Computed values

DFT-LDA run on MoSeTe (P-3m1), sheet, 2 layers finished: calculated Eg (direct) = 1.258 eV
MACE-MPA-0 (machine-learned potential) run on In4AsSb3 (R3m), neutral vacant In site (site 4 of 4), 32-atom cell, from the pure elements finished: formation energy = 1.45 eV
r2SCAN meta-GGA run on Mg3SSe2 (P-3m1) finished: volume per atom = 19.4 A^3/atom
DFT (PBEsol) run on TiPdSi2 (Pmc21), (010) surface, 14.3 Å film finished: average nearest-neighbor distance = 2.426 Å, slab thickness d between the centres of the outermost atoms = 13.57 Å, min. internuclear distance = 2.354 Å
DFT (PBE) run on Nb3Ta(110) surface (Fm-3m), 7.0 Å film finished: DOS within ~0.2 eV of EF = 1.394 states/eV per atom
PET-OMat-S+D3(BJ) (machine-learned potential) run on ZrHf3SeS7, freestanding sheet finished: E_form = -1.56 eV per atom
r2SCAN meta-GGA run on ZnCdSSe (R3m) finished: volume per atom = 24.0 A^3/atom
DFT (PBEsol) run on ZrTiSi4 (Pmmn), (010) surface, 3.6 Å film finished: DOS within ~0.2 eV of EF = 0.425 states/eV per atom
DFT (PBEsol) run on Al2In4PSb5 (P3m1), Se-on-Sb substitution (site 1 of 5), 1 in 15 (remark: doubtful) finished: net μ_spin per cell = 0.386 Bohr magnetons, maximum site-projected spin moment = 0.026 Bohr magnetons
PBEsol+D3 run on AlPS2Se2 (P-4), neutral P vacancy, 24-atom cell (remark: doubtful) finished: net μ_spin per cell = 0.450 Bohr magnetons, maximum site-projected spin moment = 0.040 Bohr magnetons
PBE+D3 run on CuPt-ordered GaInSb2 finished: calculated energy band gap = 0.00 eV [experiment: Ga0.5In0.5Sb (alloy, F-43m): band gap 0.43 eV]
DFT (PBEsol) run on Sn4S4SeTe3 (R3m) finished: unit cell dimension a = 7.647 Å, length of lattice vector c = 19.25 Å
DFT (PBE) run on NbMo (Cmmm), (010) surface, 9.2 Å film finished: average nearest-neighbor distance = 2.734 Å, slab thickness d between the centres of the outermost atoms = 6.910 Å, min. internuclear distance = 2.685 Å
MACE-MPA-0 (machine-learned potential) run on ZrHf2CN2(10-10) surface (P-3m1), 8.4 Å film finished: surface energy γ = 2.70 J/m^2
PET-OMat-S (machine-learned potential) run on Hf3Zr3N8 (R-3m) finished: speed of sound (shear waves, polycrystal) = 2.984 km s⁻¹, elastic Debye temperature θD = 419.1 K
DFT (PBEsol) run on HfNBr, sheet finished: IP = 6.10 eV